Calculated properties

gaseous GeMe3(dmae), name: (2-dimethylaminoethoxy)trimethylgermane
functional: G0W0@ωB97X-D3(BJ)//ωB97X-D3(BJ)
remark: not checked against measurements
ionisation energy of occupied level 23, counted from the highest, degenerate levels grouped: 30.0 eV